Simulation summary

* gas-phase reaction GaCl2(OCH2CF3) → GaCl2 + OCH2CF3: ωB97M(2)//PBE0-D3(BJ) (remark: not checked against measurements) bond dissociation enthalpy, ΔH_298 375.9 kJ mol⁻¹